First-principles data

[DFT-PBE] tetragonal HfSiC2 (P-4m2): lowest optical phonon at the zone centre (negative if imaginary) = 213.9 cm⁻¹
[r2SCAN+D3(BJ)] beta-silicon tetrabromide, (100) biaxial strain, ε = +0.5%: hole mass (harmonic mean over directions) = 2.425 m_e, energy relative to the unstrained cell = 0.037 meV/atom, mean in-plane stress, positive in tension = 0.080 GPa
[DFT-PBE] tetragonal Ti2SnPb3O9 (P4/mmm): formation energy = -1.9 eV/atom
[DFT-PBE] AlBN2 (P3m1), -2% biaxial strain in the (0001) plane: hole mass (harmonic mean over directions) = 0.865 m_e
[PBE0@PBE] rhombohedral AlGaIn2O6 (R3): computed smallest direct gap = 4.256 eV
[DFT-PBE] L10 FeNi, (001) biaxial strain, ε = -0.5%: lowest optical phonon at the zone centre (negative if imaginary) = 200.8 cm⁻¹
[WC] hexagonal MoWN2 (P6_3/mmc): density of states within about 0.2 eV of the Fermi level = 0.358 states/eV per atom
[DFT (LDA)] Pb2BiTaO6 (Pmm2), at 1.5 GPa: computed band gap = 1.1 eV
[rSCAN] tungsten dioxide, sheet: electron affinity = 5.1 eV
[DFT-PBE] tetragonal PdLi2H4 (I4/mmm): mean electron effective mass = 0.35 m_e
[DFT-r2SCAN] rhombohedral Ga4InAs5 (R3m): computed smallest direct gap = 0.162 eV; vs measured: Ga0.8In0.2As (alloy, F-43m): band gap = 1.13 eV (film, 300 K, direct, epitaxial single crystal on (100) GaAs, n = 1e17 to 1e18 cm-3, electroreflectance)
[DFT-PBEsol] orthorhombic GeSc2SeTe3 (Imm2), (100) biaxial strain, ε = -2.25%: energy relative to the unstrained cell = 13.82 meV/atom, mean in-plane stress, positive in tension = -3.797 GPa